Task: estimate the GW (G0W0@r²SCAN) result for Hf1 S2 Se1 (Pm, #6) (start: r²SCAN).
Answer: calculated E$_{gap}$ 1.47 eV

Task: estimate the r²SCAN result for a (102)-oriented B2 Nb1 Ni1 surface (Pnma, #62) (without spin polarization).
Answer: E$_{vac}$ − E$_{F}$ 3.71 eV